DFT results

- PbSnSeTe [P63mc, hexagonal]: LC-ωPBE calculated bandgap energy 4.66 eV
- Pd3Ni2AgIn2 [R3m, rhombohedral]: BEEF-vdW electronic DOS in a window of about ±0.2 eV centered on the Fermi energy 0.613 states/eV per atom